Computed values

With r2SCAN meta-GGA, we obtain for La3Ni8Ag (space group R3m) an energy of formation of -0.23 eV per atom.

With r2SCAN meta-GGA, we obtain for the Mg-Hf-Rh-In compound MgHfRhIn (space group P4mm) a colour CIELAB (L*) of 78, a colour CIELAB (a*) of 4, a colour CIELAB (b*) of 3 and a colour CIELAB (C*) of 5.

With r2SCAN meta-GGA, we obtain for the Ni-Pt compound NiPt₃ (space group Cmmm) an absorption of a small sphere in water (400 to 700 nm) of 13 μm²/μm³ and an absorption of a small sphere in water (700 to 1350 nm) of 2.4 μm²/μm³.

With HSE06 hybrid DFT, we obtain for Cs₅TaS₄Br₂ (space group Amm2) a theoretical least direct gap of 4.06 eV, a theoretical band gap with spin-orbit coupling of 3.97 eV and a theoretical least direct gap with spin-orbit coupling of 4.05 eV.